Na2O (#62), +3% strain along [100], no Poisson relaxation
functional: DFT (PBE)
remark: doubtful
hole conductivity effective mass (directional harmonic mean): 1.058 m_0

SnSiO4 (#46)
functional: DFT (PBEsol)
remark: doubtful
hole conductivity effective mass (directional harmonic mean): 1.770 m_0

InGaAlP3 (P3m1)
functional: DFT (PBEsol)
hole conductivity effective mass (directional harmonic mean): 0.252 m_0

TeMoO6 (P4/mbm), at 10 GPa
functional: GLLB-SC
remark: doubtful
hole conductivity effective mass (directional harmonic mean): 2.077 m_0

Y2PbSnO6 (#155)
functional: optB88-vdW
hole conductivity effective mass (directional harmonic mean): 2.554 m_0

CdMnTe2 (Cm)
functional: vdW-DF2
remark: doubtful
hole conductivity effective mass (directional harmonic mean): 0.316 m_0

Al2MoO6 (#162)
functional: vdW-DF-C09
hole conductivity effective mass (directional harmonic mean): 0.752 m_0

LaScO3 (#156)
functional: WC
hole conductivity effective mass (directional harmonic mean): 1.890 m_0

Sn2GeSiO8 (#6), (001) biaxial strain, ε∥ = +1.5%, ε⊥ = 0
functional: revTPSS
hole conductivity effective mass (directional harmonic mean): 1.528 m_0

YScGaN3 (#156)
functional: DFT (r2SCAN)
hole conductivity effective mass (directional harmonic mean): 0.658 m_0
Voigt–Reuss–Hill shear modulus: 82.45 GPa
Young's modulus (Voigt–Reuss–Hill average): 217.0 GPa
single-crystal elastic constant C11: 354.9 GPa
single-crystal elastic constant C12: 141.0 GPa

K4BeP2 (#166)
functional: DFT (PBE)
remark: doubtful
hole conductivity effective mass (directional harmonic mean): 2.758 m_0

K2TaNbO6 (#123), shear strain of +3.6% between the [001] and [100] directions
functional: DFT (LDA)
remark: doubtful
hole conductivity effective mass (directional harmonic mean): 1.413 m_0

β-quartz SiO2, +1% isotropic strain within the (0001) plane
functional: DFT (PBEsol)
remark: doubtful
hole conductivity effective mass (directional harmonic mean): 2.442 m_0

Y2ScAlO6 (#123)
functional: DFT (PBEsol)
remark: doubtful
hole conductivity effective mass (directional harmonic mean): 0.703 m_0

ScInN2 (#25), +0.75% isotropic strain within the (001) plane
functional: DFT (PBEsol)
remark: doubtful
hole conductivity effective mass (directional harmonic mean): 0.817 m_0

TaNbO5 (#6), uniaxially strained by -0.75% along [100]
functional: DFT (PBE)
remark: doubtful
hole conductivity effective mass (directional harmonic mean): 2.260 m_0

MgAl2ZrO6 (Imm2)
functional: DFT (LDA)
hole conductivity effective mass (directional harmonic mean): 1.281 m_0

Sn3GeO4 (#8)
functional: DFT (LDA)
hole conductivity effective mass (directional harmonic mean): 0.869 m_0

Pb2HfTiO6 (#123), lattice parameters set to Pb2HfZrO6 values
functional: DFT (PBEsol)
remark: doubtful
hole conductivity effective mass (directional harmonic mean): 1.683 m_0

KSrHfBiO6 (#216)
functional: DFT (LDA)
remark: doubtful
hole conductivity effective mass (directional harmonic mean): 1.345 m_0

Bi4S3Te3 (#160), (0001) biaxial strain, ε∥ = +1%, ε⊥ = 0
functional: PBE+D3(BJ)
hole conductivity effective mass (directional harmonic mean): 0.487 m_0
strain energy per atom: 1.805 meV atom⁻¹
mean biaxial stress (tension positive): 1.022 GPa

GeSn5N8 (#6)
functional: DFT (PBEsol)
remark: doubtful: the gap is so narrow that the bands may be inverted
hole conductivity effective mass (directional harmonic mean): 2.126 m_0

MgCd4O5 (#82)
functional: RPBE
hole conductivity effective mass (directional harmonic mean): 0.325 m_0

ZrSiO4 (#65), P = 3 GPa
functional: DFT (r2SCAN)
hole conductivity effective mass (directional harmonic mean): 1.670 m_0